Computed values

| Formula | Symmetry | System | Theory | Result |
|---|---|---|---|---|
| tetragonal C3Ge2 | I-4m2 | - | DD-RSH-CAM | calculated direct band gap 2.077 eV |
| CdCN2 | R-3m | +2.4% shear strain between [11-20] and [1-100] | DFT-HSE06 | calculated direct band gap 3.648 eV; strain-induced change in total energy 0.704 meV/atom; σ_shear 0.703 GPa |